{"formula": "trigonal calcium yttrium nickel arsenide (CaYNi2As2)", "sg": "P-3m1", "xc": "PBEsol", "density of states within about 0.2 eV of the Fermi level [states/eV per atom]": 0.471, "shear modulus (Hill average) [GPa]": 48.35, "Young's modulus (Hill average) [GPa]": 124.3, "elastic constant C11 [GPa]": 201.6, "elastic constant C12 [GPa]": 102.1, "elastic constant C13 [GPa]": 50.59}